{"formula": "Mn2NiZn", "sg": "P4/mmm", "case": "-1% uniaxial strain along [100]", "xc": "DFT (PBEsol)", "calculated band gap [eV]": 0.00}
{"formula": "lead zirconium titanium oxide Pb2ZrTiO6", "sg": "I4mm", "case": "-0.8% isotropic strain within the (001) plane", "xc": "DFT (PBEsol)", "calculated band gap [eV]": 2.16}
{"formula": "SSeSn2", "case": "2D slab", "xc": "DFT (PBEsol)", "remark": "doubtful: the k-points may have missed a band edge, or a crossing of bands", "calculated band gap [eV]": 1.04}
{"formula": "indium aluminum oxide In3AlO6", "sg": "R3", "xc": "DFT (PBE)", "calculated band gap [eV]": 1.56}
{"formula": "AlSb", "sg": "F-43m", "measured": "band gap 1.65 eV (300 K)", "xc": "DFT (PBEsol)", "calculated band gap [eV]": 1.14}
{"formula": "Ge2SbScTe5", "sg": "P3m1", "case": "-1% isotropic strain within the (0001) plane", "xc": "PBEsol0", "calculated band gap [eV]": 1.27}
{"formula": "hafnium zirconium titanium oxide HfZr2TiO8", "sg": "Cmmm", "case": "-3% biaxial strain in (001), no Poisson relaxation", "xc": "mBJ", "calculated band gap [eV]": 3.70}
{"formula": "cubic GeSe", "case": "+1.5% isotropic strain within the (001) plane", "measured": "unstrained GeSe (Pnma): band gap 1.08 eV (indirect)", "xc": "AM05", "remark": "doubtful: so small a gap may close between the k-points", "calculated band gap [eV]": 0.02}
{"formula": "tungsten antimonide WSb2", "sg": "Pnnm", "xc": "optB86b-vdW", "calculated band gap [eV]": 0.00}
{"formula": "rock-salt AsY", "sg": "Fm-3m", "case": "under 3 GPa", "xc": "DFT (r2SCAN)", "calculated band gap [eV]": 0.00}
{"formula": "In2O3", "sg": "R3m", "measured": "In2O3 (cubic, Ia-3): band gap 2.8 eV (direct)", "xc": "HSE06@PBE", "calculated band gap [eV]": 1.78}
{"formula": "zinc-blende AlP", "case": "uniaxial strain ∥ [110]: -4.5%", "measured": "unstrained AlP (zincblende, F-43m): band gap 2.4 eV (indirect)", "xc": "HSEsol", "calculated band gap [eV]": 1.75}
{"formula": "lithium ruthenium sulfide LiRu3S6", "sg": "P-3m1", "xc": "PBE+D3(BJ)", "calculated band gap [eV]": 0.00}
{"formula": "CdGeH2O4", "sg": "Pm", "case": "-1% isotropic strain within the (001) plane", "xc": "DFT (r2SCAN)", "calculated band gap [eV]": 2.01}
{"formula": "Ti4Cr3N7", "sg": "C2/m", "case": "on the lattice of Zr4Cr3N7", "xc": "HSE03", "remark": "doubtful", "calculated band gap [eV]": 0.00}
{"formula": "In2GaAlO6", "sg": "P-6m2", "xc": "HSE06+D3(BJ)-ATM", "calculated band gap [eV]": 3.77}